Computed values

At the PBEsol level, NaHg (Cmcm) (at 4 GPa) shows a longest distance from Na to its first shell of neighbours of 4.303 Å and a change in volume of -13.59 %. At the PBEsol level, Nb2Co (P-3m1) shows a volume of 15 Å³ per atom. At the PET-OMat-S+D3(BJ) (machine-learned potential) level, Bi2Sb4SeTe8 (P3m1) (strained +4.5% in shear between [1-100] and [11-20]) shows an energy relative to the unstrained cell of 4.143 meV/atom and a shear stress of 0.938 GPa. According to TASK, hafnium triselenide (P2_1/m) (-2% (001) biaxial strain) has an onset of strong absorption (10 per μm) of 2.000 eV, a reflectance at 589 nm of 33.05 %, a refractive index at 589 nm of 3.576, an extinction coefficient at 589 nm of 0.652, a refractive index at 193 nm of 2.268 and an extinction coefficient at 193 nm of 1.620. At the r2SCAN level, Co4PdNi (Cm) shows a calculated band gap of 0.0 eV. At the r2SCAN level, Cs2TaOBr5 (I4mm) (P = 1.5 GPa) shows a volume of 32 Å³ per atom. Experiment gives Ni3Al (Pm-3m) a bulk modulus of 179 GPa (from single-crystal elastic moduli). At the PBEsol level, γ′-trinickel aluminide (Pm-3m) shows a bulk modulus of 202 GPa. According to r2SCAN, YPd2P2 (P4/nmm) has a formation energy of -1.0 eV per atom.